rev-vdW-DF2 gives C2H5 adsorbed on Al-terminated θ-CuAl2(001) precovered with 4.1 C2H5 per nm² (1.46 nm² cell) (remark: the surface itself rearranges) a d_min(C–Al), adsorbate C to surface Al of 2.02 Å, a longest carbon-hydrogen bond length in the adsorbate of 1.11 Å and a d_C–C of the adsorbed species of 1.53 Å.
rev-vdW-DF2 gives CH3C(C)C(CH2)CH2/RuAl(100) (Al-terminated) a d_min(C–Al), adsorbate C to surface Al of 1.97 Å, a d_min(C–Ru), adsorbate C to surface Ru of 2.04 Å and a length of the longest C-C bond within the adsorbed species of 1.50 Å.